DD-RSH-CAM with spin-orbit coupling gives weberite-type TaY3O7 in C2221 a calculated excess of the least direct gap over the band gap by DD-RSH-CAM of 0.22 eV.
DD-RSH-CAM with spin-orbit coupling gives Be8Zn2Li3B3O16 in P-4 a calculated excess of the least direct gap over the band gap by DD-RSH-CAM of 0.00 eV.
DD-RSH-CAM with spin-orbit coupling predicts that LuBO3 in P31 has a calculated excess of the least direct gap over the band gap by DD-RSH-CAM of 0.05 eV.
DD-RSH-CAM with spin-orbit coupling gives ScYO3 in R-3 a calculated excess of the least direct gap over the band gap by DD-RSH-CAM of 0.05 eV.